Ra2SbSe (I4_1/amd) by r²SCAN → magnetization M 0.00 μB per atom
C6H16NBr (P21) by diffusion Monte Carlo on cohesion (with LDA's fixed nodes, against r²SCAN+rVV10) → cohesive energy correction ΔE_coh from diffusion quantum Monte Carlo 0.01 eV atom⁻¹
InSrGeH (P3m1) by r²SCANh → calculated minimum direct band gap 1.32 eV, density 5.25 g/cm^3, ΔE vs. competing phases 1 meV atom⁻¹
TiPbF6 (R-3), spin polarisation off by r²SCAN → formation energy per atom -3.29 eV atom⁻¹
AuRbBr3 (C2/m) by r²SCAN+rVV10 → formation energy per atom -0.96 eV atom⁻¹
Sr2AgP2O8 (C2/m), double counting: following, kelvin: 600 by PBEsol+DMFT at 600 K → magnetic-ion share of the DMFT DOS at the gap edge where that share is smaller (0 if gapless or if a wide band sets the gap) 40 %
Sn2Rh2La (P4/nmm) by r²SCAN → magnetization M 0.00 μB per atom
LiCuVF7 (P-1), element: Li by r²SCAN+U → energy above hull after full Li removal 82 meV atom⁻¹
HfCaO3 (Pnma) by HSE → calculated minimum direct band gap 4.52 eV
Hf2OsB2 (P4/mbm), no spin by GGA-PBE → volume 12.9 Å^3/atom
NaH2F3 (P-1) by HSE → calculated minimum direct band gap 9.62 eV
Fe2CuNaO4 (P2_1) by r²SCAN → calculated minimum direct band gap 1.28 eV
SrEuH2F6 (P4mm) by r²SCAN (remark: the magnetic order is undecided) → magnetization M 0.70 μB per atom
FeZrH6 (F-43m) by r²SCAN → magnetization M 0.00 μB per atom
Cu2BeS2 (P-4m2) by HSE → volume 14.4 Å^3/atom
NaBeSb (P-6m2) by HSE → calculated energy band gap 0.46 eV
InAuLu2 (Fm-3m) by r²SCAN → G 34 GPa, Young's modulus 90 GPa
zircon-type ScPO4 by GGA-PBE → incompressibility 147 GPa
SnCo2Li (Fm-3m) by r²SCAN → max. atomic moment 1.61 μ_B, magnetisation μ_0M 0.65 T
RuFeSb (F-43m) by GGA-PBE → density 8.43 g/cm^3, ΔE vs. competing phases 201 meV atom⁻¹, cohesive energy 4.70 eV atom⁻¹, electronic density of states at the Fermi level N(E_F) 0.34 per eV per atom
monoclinic Co2Li3SbO6 by r²SCAN+U (remark: the magnetic order is undecided) → magnetization M 0.00 μB per atom
ScCoH3 (Cmcm) by r²SCAN → max. atomic moment 0.64 μ_B, magnetisation μ_0M 0.00 T, energetic preference for ferromagnetism over the lowest-lying alternative ordering -50 meV per magnetic atom
Co4O(PO4)2Cl (Cc) by r²SCAN+U → density 3.97 g/cm^3, ΔE vs. competing phases 35 meV atom⁻¹
MnLiRbO2 (C2/m) by r²SCAN → formation energy per atom -1.73 eV atom⁻¹